Crystal, Space group, Case, Theory, Energy relative to the unstrained cell [meV/atom], "Uniaxial stress, positive in tension [GPa]"
rhombohedral ordered Cd0.6Zn0.4S, "R3m, #160", -1% uniaxial deformation along [11-20], Stillinger-Weber (force field), 0.838, -1.147
Pb2Hg2SeTe3, Cm, +1.2% uniaxial strain along [010], DFT (PBE), 0.473, 0.358